Computed values

Crystal & Space group & Theory & Total magnetic moment per atom [Bohr magnetons per atom] \\
\hline
Mg$_{5}$ZnO$_{6}$ & C2/m & r2SCAN & 0.00 \\